With r2SCAN-D4/SMD//B3LYP-D4, we obtain for aqueous-phase scission of the silicon–germanium bond in SiH$_{2}$(OH)-Ge(GeH$_{3}$)$_{3}$ (a molecular model for SiGe) by the HF$_{2}$⁻ ion (3 additional explicit H₂O, etchant at 1 mol L⁻¹, associative reaction path) (remark: this method missed its lab check) a ΔG of the reactant complex vs. separated reactants (25 °C) of 15.6 kJ mol⁻¹, a free energy of TS1 with respect to the isolated reactants at 25 °C (Si–F formation with 2 H transfers) of 46.1 kJ mol⁻¹, a relative Gibbs energy of intermediate 1 (adduct, 25 °C, separated reactants = 0) of 32.4 kJ mol⁻¹, a Gibbs free energy of the second intermediate (bond cleaved, new group on the central atom) relative to the separated reactants at 25 °C of 3.9 kJ mol⁻¹, a relative Gibbs energy of the third transition state (hydrogen transfer, 25 °C, separated reactants = 0) of 2.8 kJ mol⁻¹ and a G(product complex) − G(separated reactants) at 25 °C of -72.8 kJ mol⁻¹.
Calculations on the aqueous cleavage of the Hf-N bond of Hf(NH2)3-NHHf(NH2)3 (a cluster model of a nitrogen-rich nitride of Hf) by OH⁻ (3 more waters included explicitly, 1 mol dm⁻³ etchant, proceeds by hydrolysis) with LC-ωPBE-D3(BJ)/SMD//B3LYP-D4 (remark: this method missed its lab check; includes the metal's uptake of water; the metal may hold too few waters; forms with a further bridge, which can be much lower, were left out) yield a ΔG of the reactant complex vs. separated reactants (25 °C) of -275.9 kJ mol⁻¹, a transition-state Gibbs energy with respect to the separated reactants (Hf–N scission, 25 °C) of -221.4 kJ mol⁻¹ and a G(product complex) − G(separated reactants) at 25 °C of -298.8 kJ mol⁻¹.
Calculations on Si–N bond cleavage by HF together with H$_{3}$O⁺ in the silicon nitride cluster model Si(NH$_{2}$)$_{3}$-NHSi(NH$_{2}$)$_{3}$ in aqueous solution (extra explicit H2O: 3, etchant: 1 mol/L, preassociated, mechanism: associative) with r2SCAN-D4/SMD//B3LYP-D4 (remark: this method missed its lab check) yield a ΔG of the reactant complex vs. separated reactants (25 °C) of -80.0 kJ mol⁻¹, a ΔG‡(TS1) vs. separated reactants (Si–F formation, 25 °C) of -59.6 kJ mol⁻¹, a relative Gibbs energy of intermediate 1 (adduct, 25 °C, separated reactants = 0) of -124.2 kJ mol⁻¹, a Gibbs free energy of the second transition state (H transfer) relative to the separated reactants at 25 °C of -108.6 kJ mol⁻¹, a ΔG(separated reactants → adduct Int2) at 25 °C of -138.0 kJ mol⁻¹ and a Gibbs energy of the third activated complex (Si-O bond forming) minus the summed Gibbs energies of the individual reactants at 25 °C of -84.1 kJ mol⁻¹.
Calculations on the Si–O bond-breaking reaction of Si(OH)$_{3}$-OAl(OH)$_{2}$(H$_{2}$O) (a molecular model of aluminum silicate) with HF and H$_{3}$O⁺ acting together in water (extra explicit H2O: 3, etchant: 1 mol/L, preassociated, mechanism: associative) with LC-ωPBE-D3(BJ)/SMD//B3LYP-D4 (remark: this method missed its lab check; includes the metal's uptake of water; the metal may hold too few waters; forms with a further bridge, which can be much lower, were left out) yield a ΔG of the reactant complex vs. separated reactants (25 °C) of -43.0 kJ mol⁻¹, a ΔG‡(TS1) vs. separated reactants (Si–F formation, 25 °C) of 0.8 kJ mol⁻¹, a relative Gibbs energy of intermediate 1 (adduct, 25 °C, separated reactants = 0) of -5.1 kJ mol⁻¹, a Gibbs free energy of the second transition state (H transfer) relative to the separated reactants at 25 °C of 15.5 kJ mol⁻¹, a ΔG(separated reactants → adduct Int2) at 25 °C of -18.4 kJ mol⁻¹ and a Gibbs energy ΔG of the Si–O bond-breaking transition state TS3 at 25 °C referenced to infinitely separated reactants of -2.8 kJ mol⁻¹.
Calculations on the aqueous oxidation of the Si-Si bond of SiH2(OH)-SiH(SiH3)2 (a cluster model of silicon) by peracetic acid (3 further explicit waters, etchant at 1 mol/L, multistep oxidation) with r2SCAN-D4/SMD//B3LYP-D4 (remark: this method missed its lab check) yield a ΔG of the reactant complex vs. separated reactants (25 °C) of 19.2 kJ mol⁻¹, a relative Gibbs energy of intermediate 1 (adduct, 25 °C, separated reactants = 0) of 51.3 kJ mol⁻¹, a ΔG(separated reactants → adduct Int2) at 25 °C of 33.4 kJ mol⁻¹, a Gibbs energy of the third transition state relative to the separated reactants (Si-O forms, Si-Si breaks, O-O breaks and 2 H transfers, 25 °C) of 41.7 kJ/mol and a G(product complex) − G(separated reactants) at 25 °C of -481.8 kJ mol⁻¹.
Calculations on the aqueous cleavage of the Si-O bond of Si(NH2)3-OSiH3 (a cluster model of silicon oxynitride) by HF (3 further explicit waters, etchant at 1 mol/L, associative path) with ωB97M-V/SMD//B3LYP-D4 (remark: this method missed its lab check) yield a ΔG of the reactant complex vs. separated reactants (25 °C) of 6.4 kJ mol⁻¹, a ΔG‡(TS1) vs. separated reactants (Si–O formation + H transfer, 25 °C) of 30.6 kJ mol⁻¹, a relative Gibbs energy of intermediate 1 (adduct, 25 °C, separated reactants = 0) of -7.5 kJ mol⁻¹, a free energy of the second transition state (2 hydrogen transfers) with respect to the isolated reactants at 25 °C of -4.6 kJ mol⁻¹, a ΔG(separated reactants → adduct Int2) at 25 °C of -59.1 kJ mol⁻¹ and a Gibbs energy of the third activated complex (Si-F bond forming) minus the summed Gibbs energies of the individual reactants at 25 °C of -15.0 kJ mol⁻¹.
Calculations on Ga–O bond cleavage in GaF$_{2}$(H$_{2}$O)-OGa(OH)$_{2}$(H$_{2}$O) (a cluster model of Ga$_{2}$O$_{3}$) by H$_{3}$PO$_{4}$ in aqueous solution (pathway with the entering group first bound to the metal, at 1 M etchant with 3 more explicit waters) with LC-ωPBE-D3(BJ)/SMD//B3LYP-D4 (remark: this method missed its lab check; includes the metal's uptake of water; the metal may hold too few waters; forms with a further bridge, which can be much lower, were left out) yield a ΔG of the reactant complex vs. separated reactants (25 °C) of -19.8 kJ mol⁻¹, a ΔG‡(TS1) vs. separated reactants (Ga–O formation, 25 °C) of 6.4 kJ mol⁻¹, a ΔG(INT1) at 25 °C relative to separated reactants (scissile bond intact, incoming non-water ligand coordinated to the metal) of -22.2 kJ mol⁻¹, a free energy of the second transition state (3 hydrogen transfers) with respect to the isolated reactants at 25 °C of -17.2 kJ mol⁻¹, a Gibbs energy of the 2nd intermediate with respect to the infinitely separated reactants at 25 °C (bond retained, new group other than water coordinated to the metal) of -48.5 kJ mol⁻¹ and a Gibbs energy ΔG of the Ga–O bond-breaking transition state TS3 at 25 °C referenced to infinitely separated reactants of -7.6 kJ mol⁻¹.
With ωB97M-V/SMD//B3LYP-D4, we obtain for the oxidative attack of HO$_{2}$⁻ on the Si–Si bond of the SiH$_{2}$(OH)–SiF$_{3}$ cluster model of Si in water (1 M etchant, +3 explicit H2O, multi-step oxidation) (remark: this method missed its lab check) a ΔG of the reactant complex vs. separated reactants (25 °C) of -23.4 kJ mol⁻¹, a free energy of TS1 with respect to the isolated reactants at 25 °C (Si–O formation with 3 H transfers) of -3.8 kJ mol⁻¹, a free energy of the intermediate before bond cleavage with respect to the isolated reactants at 25 °C of -63.7 kJ mol⁻¹, a Gibbs energy at 25 °C of the 2nd TS (forming bond Si–O, breaking bonds Si–Si and O–O, 3 hydrogen transfers) minus that of the separated reactants of -26.2 kJ mol⁻¹ and a G(product complex) − G(separated reactants) at 25 °C of -649.4 kJ mol⁻¹.